Q: What does HISS give for an As_2O≡Ga• centre near the interface of Al2O3 on Ga-terminated GaAs(001) (0.5 Å into the GaAs from interface 2, the lower cation-terminated (001) face of GaAs against Al2O3, total charge 0, reaction: among the atoms of Ga• + HCl, a step that breaks Ga-As, O-Al, O-Al and O-H and forms Ga-H, Al-O and O-Al) (remark: one path at one site in one model; an end point may not be fully relaxed; may include a change elsewhere in the stack; the path dips below its end; not checked against measurements)?
A: The EFS relative to neutral DB + HCl(g) is -0.16 eV.